DFT results

We ran r²SCAN on HfMo2 in Fd-3m and found that its highest phonon frequency is 331 cm-1, its mean phonon frequency is 167 cm-1, its Debye temperature of the mean phonon frequency is 321 K, its widest phonon gap is 0 cm-1, its zero point energy is 31.1 meV/atom and its isochoric specific heat at 298 K is 0.190 J/(g K).